DFT results

K2YScTe8 (P422)
functional: HSE06 hybrid DFT
average volume per atom: 33.4 Å³ per atom

CaKSbI$_{6}$(11-20) slab (P312, No. 149), film 11.8 angstroms in thickness
functional: AM05
E$_{vac}$ − E$_{CBM}$: 4.09 eV